At the r²SCAN+U level, trigonal IrNiAcO6 (No. 149) shows an in-plane (ab) electron effective mass of 3.2 m_0 and an electron effective mass along [001] of 1.8 m_0. At the r2SCAN level, NbPd2Pt9 (P4/mmm) shows a Re ε_r at 633 nm wavelength of -16 and an imaginary permittivity ε″ at 633 nm of 28. At the r2SCAN level, orthorhombic AlY2Si2 (No. 71) shows a mean imaginary dielectric constant ε₂ due to interband transitions at wavelengths of 800 to 2500 nm of 19. At the r²SCAN+rVV10 level, monoclinic PaCe2K3Te6 (No. 12) shows a nearest-neighbour Pa–Te distance of 3.16 Å, a nearest-neighbour Ce–Te distance of 3.22 Å and a nearest-neighbour K–Te distance of 3.49 Å. According to r2SCAN, cubic TcKF6 (No. 225) has a formation energy per atom of -2.58 eV per atom. At the r²SCAN+rVV10 shifted to the HSE06 gap level, trigonal AcLi2KSb2 (No. 164) shows a refractive index at 589 nm (E ⊥ c) of 4.81 and a n (E ∥ c, λ = 589 nm) of 3.49. At the r2SCAN level, orthorhombic RhNi2Mn3As3 (No. 38) shows a bulk modulus B of 130 GPa. At the r²SCAN shifted to the HSE06 gap level, monoclinic RuCa2Li3O6 (No. 12) shows a refractive index at 589 nm approximately along c* of 2.11, a refractive index at 589 nm for light polarized at 11° to a of 2.14 and a real part of the refractive index at 589 nm with the electric field 6° off the b axis of 2.16.